Simulation summary

According to ωB97M-V//ωB97X-D3(BJ), electron-induced dipolar dissociation (DD) of an isolated Cu(N2) molecule into [N2]⁺ and Cu⁻ (remark: not checked against measurements; unsure, as CCSD(T) disagrees) has a thermochemical threshold energy at 0 K of 14.86 eV. At the B2GP-PLYP-D3(BJ)//ωB97X-D3(BJ) level, formation of the C2HF⁺ fragment ion via e⁻ + CF2=CH → C2HF⁺ + F + 2e⁻ in the gas phase (parent molecule: 2,2-difluorovinyl radical) (remark: not checked against measurements) shows a thermochemical threshold energy at 0 K of 13.70 eV. At the B2GP-PLYP-D3(BJ)//ωB97X-D3(BJ) level, the SbF + O⁻ channel of DEA to gaseous SbOF (remark: not checked against measurements) shows a thermochemical threshold energy at 0 K of 3.38 eV. At the PBE0-D3(BJ)//ωB97X-D3(BJ) level, the gas-phase electron–TeBr3 collision process yielding the TeBr2⁺ fragment ion, a neutral Br atom and 2 free electrons (remark: not checked against measurements) shows a thermochemical threshold energy at 0 K of 9.76 eV.